Simulation summary

amorphous Al2O3/amorphous InGaZn4O7 heterostructure, O vacancy with added N (charge +1; 5.3 Å into the amorphous Al2O3 from the interface; nearest its centre are N at 0.0 Å, O at 1.5 Å and Al at 1.9 Å) in a stack
functional: PBEsol on HSE06 geometries
remark: atoms' shifts narrowly missed their lab check; one small model of the interface
initial-state O 1s binding-energy shift caused by the defect (one atom 2.8 Å from the defect's centre, the lower in value of 2 sorts there): 0.20 eV
initial-state O 1s binding-energy shift caused by the defect (mean over 2 atoms 2.8 Å from the defect's centre, the higher in value of 2 sorts there): 0.40 eV
initial-state O 1s binding-energy shift caused by the defect (one atom 2.9 Å from the defect's centre, the lower in value of 2 sorts there): 0.25 eV
initial-state O 1s binding-energy shift caused by the defect (one atom 2.9 Å from the defect's centre, the higher in value of 2 sorts there): 0.42 eV
initial-state Al 2p binding-energy shift caused by the defect (one atom 2.9 Å from the defect's centre): 0.35 eV
initial-state O 1s binding-energy shift caused by the defect (one atom 3.1 Å from the defect's centre, the lower in value of 2 sorts there): 0.18 eV

monoclinic HfO2(001) film on an amorphous SiO2 substrate, O vacancy (charge +2; 4.9 Å into the amorphous SiO2 from the interface; nearest its centre are O at 2.1 Å, Si at 2.2 Å and Si at 2.3 Å) in a stack
functional: PBEsol on HSE06 geometries
remark: atoms' shifts narrowly missed their lab check; one small model of the interface
initial-state O 1s binding-energy shift caused by the defect (one atom 2.1 Å from the defect's centre): 2.94 eV
initial-state Si 2p binding-energy shift caused by the defect (one atom 2.2 Å from the defect's centre): 2.97 eV
initial-state Si 2p binding-energy shift caused by the defect (one atom 2.3 Å from the defect's centre): 2.97 eV
initial-state O 1s binding-energy shift caused by the defect (one atom 2.4 Å from the defect's centre, the lower in value of 2 sorts there): 2.97 eV
initial-state O 1s binding-energy shift caused by the defect (one atom 2.4 Å from the defect's centre, the higher in value of 2 sorts there): 3.03 eV
initial-state O 1s binding-energy shift caused by the defect (one atom 2.7 Å from the defect's centre): 2.63 eV

HfO2/SiO2 gate stack on Si(001), O vacancy (charge 0; 1.1 Å into the amorphous HfO2 from the SiO2/HfO2 interface nearest the channel's upper face; nearest its centre are Hf at 2.0 Å, Hf at 2.1 Å and Hf at 2.2 Å) in a stack
functional: PBEsol on HSE06 geometries
remark: atoms' shifts narrowly missed their lab check; one small model of the interface
initial-state O 1s binding-energy shift caused by the defect (one atom 2.8 Å from the defect's centre, the higher in value of 2 sorts there): 0.10 eV
initial-state O 1s binding-energy shift caused by the defect (one atom 2.9 Å from the defect's centre): 0.08 eV
initial-state O 1s binding-energy shift caused by the defect (one atom 3.0 Å from the defect's centre): 0.09 eV
initial-state O 1s binding-energy shift caused by the defect (one atom 3.1 Å from the defect's centre): 0.10 eV
initial-state O 1s binding-energy shift caused by the defect (mean over 3 atoms 3.3 Å from the defect's centre): 0.03 eV
initial-state Hf 4f binding-energy shift caused by the defect (one atom 3.4 Å from the defect's centre): 0.00 eV

Al2O3-on-GaN heterostructure with (0001) substrate orientation, N vacancy (charge +3; 1.5 Å into the GaN from the interface at the Ga face (0001) of GaN; nearest its centre are O at 0.2 Å, Ga at 1.8 Å and Ga at 2.0 Å) in a stack
functional: PBEsol on HSE06 geometries
remark: atoms' shifts narrowly missed their lab check; one small model of the interface; the glass has partly ordered; includes a wider rearrangement of the stack; atoms move off their sites
initial-state O 1s binding-energy shift caused by the defect (one atom 0.2 Å from the defect's centre): 2.12 eV
initial-state Ga 2p binding-energy shift caused by the defect (one atom 1.8 Å from the defect's centre): 1.51 eV
initial-state Ga 2p binding-energy shift caused by the defect (one atom 2.0 Å from the defect's centre): 1.16 eV
initial-state Ga 2p binding-energy shift caused by the defect (one atom 2.1 Å from the defect's centre): 0.86 eV
initial-state Ga 2p binding-energy shift caused by the defect (one atom 2.2 Å from the defect's centre): 1.19 eV
initial-state O 1s binding-energy shift caused by the defect (one atom 2.3 Å from the defect's centre): 0.97 eV

amorphous Al2O3 on amorphous SiO2, O vacancy with added 2 H (charge +2; 3.0 Å into the amorphous Al2O3 from the interface; nearest its centre are H at 1.4 Å, O at 1.9 Å and Al at 2.0 Å) in a stack
functional: PBEsol on HSE06 geometries
remark: atoms' shifts narrowly missed their lab check; one small model of the interface
initial-state O 1s binding-energy shift caused by the defect (one atom 1.9 Å from the defect's centre): 1.41 eV
initial-state Al 2p binding-energy shift caused by the defect (one atom 2.0 Å from the defect's centre): 1.53 eV
initial-state O 1s binding-energy shift caused by the defect (one atom 2.0 Å from the defect's centre): 2.04 eV
initial-state Al 2p binding-energy shift caused by the defect (one atom 2.2 Å from the defect's centre): 2.11 eV
initial-state O 1s binding-energy shift caused by the defect (one atom 2.3 Å from the defect's centre): 3.88 eV
initial-state Al 2p binding-energy shift caused by the defect (one atom 2.6 Å from the defect's centre): 1.46 eV

GeO2-covered Ge(110), Ge dangling bond (backed by three Ge) (charge 0; spin moment 1 μB; 0.9 Å into the Ge from the interface; nearest its centre are Ge at 0.0 Å, Ge at 2.4 Å and Ge at 2.4 Å) in a stack
functional: PBEsol on HSE06 geometries
remark: atoms' shifts narrowly missed their lab check; one small model of the interface
initial-state O 1s binding-energy shift caused by the defect (one atom 3.8 Å from the defect's centre): 0.00 eV
initial-state Ge 2p binding-energy shift caused by the defect (mean over 3 atoms 3.9 Å from the defect's centre): -0.02 eV
initial-state Ge 2p binding-energy shift caused by the defect (mean over 3 atoms 4.0 Å from the defect's centre): 0.01 eV
initial-state Ge 2p binding-energy shift caused by the defect (mean over 2 atoms 4.1 Å from the defect's centre): -0.01 eV
initial-state O 1s binding-energy shift caused by the defect (one atom 4.2 Å from the defect's centre): -0.01 eV

o-Hf0.5Zr0.5O2(100) on a-SiO2, O vacancy with added H (charge 0; spin moment 1 μB; 0.7 Å into the orthorhombic Hf0.5Zr0.5O2 from the interface; nearest its centre are H at 0.0 Å, Hf at 2.0 Å and Zr at 2.0 Å) in a stack
functional: PBEsol on HSE06 geometries
remark: atoms' shifts narrowly missed their lab check; one small model of the interface; the alloy is an ordered stand-in
initial-state O 1s binding-energy shift caused by the defect (one atom 2.9 Å from the defect's centre, the lower in value of 2 sorts there): 0.01 eV
initial-state O 1s binding-energy shift caused by the defect (one atom 2.9 Å from the defect's centre, the higher in value of 2 sorts there): 0.07 eV
initial-state Si 2p binding-energy shift caused by the defect (one atom 3.0 Å from the defect's centre, the lower in value of 2 sorts there): 0.07 eV
initial-state Si 2p binding-energy shift caused by the defect (one atom 3.0 Å from the defect's centre, the higher in value of 2 sorts there): 0.15 eV
initial-state O 1s binding-energy shift caused by the defect (mean over 2 atoms 3.1 Å from the defect's centre, the lower in value of 2 sorts there): 0.12 eV
initial-state O 1s binding-energy shift caused by the defect (one atom 3.1 Å from the defect's centre, the higher in value of 2 sorts there): 0.20 eV

O-enriched TiN(001)/monoclinic ZrO2(010)/TiN(001) heterostructure (O excess of 5.5 nm⁻²), interstitial O (4.3 Å into the monoclinic ZrO2(010) from the electrode's outer plane; nearest its centre are O at 0.0 Å, Zr at 2.1 Å and Zr at 2.1 Å) in a stack
functional: PBEsol on r2SCAN geometries
remark: atoms' shifts narrowly missed their lab check; one small model of the interface; includes a wider rearrangement of the stack
initial-state O 1s binding-energy shift caused by the defect (one atom 3.5 Å from the defect's centre, the higher in value of 2 sorts there): -0.08 eV